DFT results

the gas-phase dissociative ionization e⁻ + SeO2Cl → SeO2⁺ + Cl + 2 e⁻ by ωB97M-V//ωB97X-D3(BJ) (remark: not checked against measurements) -> thermochemical threshold energy at 0 K 12.17 eV
gas-phase ion-pair dissociation e⁻ + MoO2ClBr → MoOClBr⁺ + O⁻ + e⁻ by PBE0-D3(BJ)//ωB97X-D3(BJ) (remark: not checked against measurements) -> thermochemical threshold energy at 0 K 13.55 eV
the gas-phase dissociative ionization e⁻ + ReI → Re⁺ + I + 2 e⁻ by B2GP-PLYP-D3(BJ)//ωB97X-D3(BJ) (remark: not checked against measurements; includes a large, rough spin-orbit shift; a ground state's spin is unsure) -> thermochemical threshold energy at 0 K 9.80 eV
gas-phase dissociative ionization e⁻ + 2-C4F6 → CF3CC⁺ (rearranged) + CF3 + 2 e⁻, parent molecule: hexafluoro-2-butyne by CCSD(T)//ωB97X-D3(BJ) -> thermochemical threshold energy at 0 K 15.47 eV